## BaMg4Sn2 (P42/mnm)
r2SCAN results
interband contribution to ε2 at 0.5 eV: 40
interband contribution to ε2 at 0.75 eV: 36
interband contribution to ε2 at 1 eV: 21
interband contribution to ε2 at 1.25 eV: 24
interband contribution to ε2 at 1.5 eV: 28
interband contribution to ε2 at 2 eV: 26

## β-LaYbS₃
r2SCAN results
interband contribution to ε2 at 0.5 eV: 19
interband contribution to ε2 at 0.75 eV: 7.1
interband contribution to ε2 at 1 eV: 3.0
interband contribution to ε2 at 1.25 eV: 2.0
interband contribution to ε2 at 1.5 eV: 1.5
interband contribution to ε2 at 2 eV: 0.89

## cubic NbFe₄Cu (F-43m)
r2SCAN results
interband contribution to ε2 at 3 eV: 18
interband contribution to ε2 at 5 eV: 10

## orthorhombic Ti₂TaV₂B₆ (Cmmm)
r2SCAN results
interband contribution to ε2 at 3 eV: 18
interband contribution to ε2 at 5 eV: 10

## tetragonal LaRu₂Sb₂ (I4/mmm)
r2SCAN results
interband contribution to ε2 at 0.5 eV: 26
interband contribution to ε2 at 0.75 eV: 23
interband contribution to ε2 at 1 eV: 17
interband contribution to ε2 at 1.25 eV: 14
interband contribution to ε2 at 1.5 eV: 15
interband contribution to ε2 at 2 eV: 18

## hexagonal zirconium monoxide
r2SCAN results
interband contribution to ε2 at 0.5 eV: 0.01
interband contribution to ε2 at 0.75 eV: 1.4
interband contribution to ε2 at 1 eV: 3.2
interband contribution to ε2 at 1.25 eV: 4.4
interband contribution to ε2 at 1.5 eV: 10
interband contribution to ε2 at 2 eV: 22

## ScMgAuIn (F-43m)
r2SCAN results
interband contribution to ε2 at 3 eV: 17
interband contribution to ε2 at 5 eV: 6.0

## Sr2IrZn3 (Fmmm)
r2SCAN results
interband contribution to ε2 at 3 eV: 9.4
interband contribution to ε2 at 5 eV: 2.5

## orthorhombic Sr₃Sc₂In₉ (Immm)
r2SCAN results
interband contribution to ε2 at 3 eV: 15
interband contribution to ε2 at 5 eV: 5.0

## rhombohedral AcMg₄In₂ (R-3m)
r2SCAN results
interband contribution to ε2 at 0.5 eV: 44
interband contribution to ε2 at 0.75 eV: 28
interband contribution to ε2 at 1 eV: 26
interband contribution to ε2 at 1.25 eV: 28
interband contribution to ε2 at 1.5 eV: 31
interband contribution to ε2 at 2 eV: 33

## tetragonal LaZn₂Al₂ (I4/mmm)
r2SCAN results
interband contribution to ε2 at 3 eV: 17
interband contribution to ε2 at 5 eV: 8.7

## orthorhombic La₂InBi₅ (Cmmm)
r2SCAN+rVV10 results
interband contribution to ε2 at 0.5 eV: 159
interband contribution to ε2 at 0.75 eV: 79
interband contribution to ε2 at 1 eV: 42
interband contribution to ε2 at 1.25 eV: 29
interband contribution to ε2 at 1.5 eV: 24
interband contribution to ε2 at 2 eV: 23